First-principles data

Within HSE06, Ga in place of Ge or Si at the interface of Si0.75Ge0.25 on Si(110) (1.19×10¹⁴ per cm²) (remark: the alloy is an ordered stand-in) is found to have an energy of the substitutional solute deep inside the Si region, relative to the primary interface site of 0.15 eV, an impurity energy on the Si sublattice in the first atomic plane of Si0.75Ge0.25, referenced to the principal interfacial site of 0.02 eV, an E_rel (Si site, Si0.75Ge0.25 atomic layer 2, main interface site = 0) of 0.00 eV and an energy for Si-site substitution in the Si0.75Ge0.25 interior with respect to the main interfacial site of -0.01 eV.
Within HSE06, F as an interstitial at the interface of Si0.75Ge0.25 on Si(110) (1.19×10¹⁴ per cm²) (remark: the alloy is an ordered stand-in) is found to have an E_rel of an interstitial in bulk Si vs. the main interface site of 0.04 eV, a ΔE (interface interstitial minus main interface site) of 0.00 eV and an interstitial energy in the Si0.75Ge0.25 interior with respect to the main interface site of 0.01 eV.
Within r²SCAN, the Si0.5Ge0.5/Si(110) interface containing Cl interstitials (1.19×10¹⁴/cm²) (remark: the alloy is an ordered stand-in) is found to have an E_rel of an interstitial in bulk Si vs. the main interface site of 0.19 eV, a ΔE (interface interstitial minus main interface site) of 0.00 eV and an interstitial energy in the Si0.5Ge0.5 interior with respect to the main interface site of -0.02 eV.
C-doped type-B NiSi2/Si(111) interface (C on Si site) (1.95×10¹⁴/cm²) was studied in HSE06 (remark: another sort of site lies lower; a lone dopant may differ; an idealized interface; the same calculation in r2SCAN failed its lab check), where its energy of the substitutional solute deep inside the Si region, relative to the primary interface site equals 0.00 eV, its relative energy (Si site in the 3rd Si atomic layer vs. main interface site) equals 0.04 eV, its energy change on moving the impurity from the main interface site to a substitutional site in the second atomic layer of Si equals 0.02 eV, its E(Si site, 1st atomic layer of Si) − E(main interface site) equals 0.00 eV and its energy for Si-site substitution in the NiSi2 interior with respect to the main interfacial site equals 2.19 eV.
S substituting for As or P at the In0.5Al0.5As/InP(001) interface (1.43×10¹⁴/cm²) was studied in HSE06, where its energy for P-site substitution in the InP interior with respect to the main interfacial site equals 0.00 eV, its ΔE vs. main interface site (P site, InP atomic layer 4) equals 0.00 eV, its E_rel (P site, InP atomic layer 2, main interface site = 0) equals 0.00 eV and its energy for As-site substitution in the In0.5Al0.5As interior with respect to the main interfacial site equals 0.06 eV.
Within r²SCAN, SiO2/Si(111) abrupt interface with Se substituted for Si (1.95×10¹⁴/cm²) (remark: another sort of site lies lower; energies inside the oxide are probably several eV too high; a lone dopant may differ; an idealized interface; this method failed its lab check) is found to have an energy for O-site substitution in the SiO2 interior with respect to the main interfacial site of -0.74 eV.
Within HSE06, Ag(110) contact on GaAs(110) with Ga replaced by Mg at the interface (2.2×10¹⁴/cm²) (remark: an idealized interface; the same calculation in r2SCAN failed its lab check on Si and Ge) is found to have an energy for Ga-site substitution in the GaAs interior with respect to the main interfacial site of 0.91 eV, an E_rel (Ga site, GaAs atomic layer 2, main interface site = 0) of 0.19 eV and an impurity energy on the Ga sublattice in the first atomic plane of GaAs, referenced to the principal interfacial site of 0.00 eV.
Within HSE06, Pt substituting for Mo at the MoSi2(001)/Si(110) interface (1.59×10¹⁴/cm²) (remark: the contact is strongly strained; a lone dopant may differ; an idealized interface; the same calculation in r2SCAN failed its lab check) is found to have an energy change on moving the impurity from the main interface site to a substitutional site in the second atomic layer of Si of 0.45 eV, an E_rel (Mo site, MoSi2 atomic layer 2, main interface site = 0) of 0.00 eV and an energy for Mo-site substitution in the MoSi2 interior with respect to the main interfacial site of 1.56 eV.